| crystal | symmetry | functional | unscreened Drude plasma frequency ħω_p [eV] | smallest eigenvalue of the unscreened plasma frequency tensor [eV] | lowest plasmon frequency [eV] | LSPR quality factor −ε′/ε″ (λ = 633 nm) | solar absorptance of an opaque sample [%] | visible light transmission (VLT) through a 10 nm film [%] |
|---|---|---|---|---|---|---|---|---|
| CuZn6Al2 | C2/m | r²SCAN | 6.61 | 6.41 | 13.27 | 0.54 | 23 | 9 |